{"formula": "C34H28Cl4Cu2N2O8", "sg": "P-1", "xc": "r2SCAN+rVV10", "stiffness coefficient c24 [GPa]": -3.2, "stiffness coefficient c25 [GPa]": -0.1, "stiffness coefficient c26 [GPa]": -0.3, "stiffness coefficient c34 [GPa]": 3.4, "stiffness coefficient c35 [GPa]": 0.7, "stiffness coefficient c36 [GPa]": 0.3}
{"formula": "Sc2Ru6BC", "sg": "Fm-3m", "xc": "r2SCAN meta-GGA", "stiffness coefficient c11 [GPa]": 460, "stiffness coefficient c12 [GPa]": 124, "stiffness coefficient c44 [GPa]": 100}
{"formula": "Sr6Co(CN2)2N3", "sg": "P21212", "xc": "r2SCAN meta-GGA", "stiffness coefficient c11 [GPa]": 117, "stiffness coefficient c12 [GPa]": 48.0, "stiffness coefficient c13 [GPa]": 38.0, "stiffness coefficient c22 [GPa]": 98.0, "stiffness coefficient c23 [GPa]": 37.2, "stiffness coefficient c33 [GPa]": 106}
{"formula": "monoclinic MgZn3F8", "sg": "Cm", "xc": "r2SCAN meta-GGA", "stiffness coefficient c11 [GPa]": 119, "stiffness coefficient c12 [GPa]": 65.8, "stiffness coefficient c13 [GPa]": 67.8, "stiffness coefficient c22 [GPa]": 133, "stiffness coefficient c23 [GPa]": 65.7, "stiffness coefficient c33 [GPa]": 163}
{"formula": "rhombohedral LaZrN2", "sg": "R-3m", "xc": "r2SCAN meta-GGA", "stiffness coefficient c11 [GPa]": 324, "stiffness coefficient c12 [GPa]": 88.1, "stiffness coefficient c13 [GPa]": 131, "stiffness coefficient c33 [GPa]": 362, "stiffness coefficient c44 [GPa]": 127, "stiffness coefficient c14 [GPa]": 9.8}
{"formula": "orthorhombic BaIrSn2", "sg": "Cmcm", "xc": "r2SCAN meta-GGA", "stiffness coefficient c44 [GPa]": 25.5, "stiffness coefficient c55 [GPa]": 59.9, "stiffness coefficient c66 [GPa]": 18.9}
{"formula": "tetragonal magnesium thiogallate", "sg": "I-4", "xc": "r2SCAN meta-GGA", "stiffness coefficient c16 [GPa]": -2.7}
{"formula": "monoclinic Ba2SnTe2Se2", "sg": "P2_1/m", "xc": "r2SCAN+rVV10", "stiffness coefficient c44 [GPa]": 16.4, "stiffness coefficient c55 [GPa]": 20.2, "stiffness coefficient c66 [GPa]": 9.2, "stiffness coefficient c15 [GPa]": -8.3, "stiffness coefficient c25 [GPa]": 1.0, "stiffness coefficient c35 [GPa]": 9.2}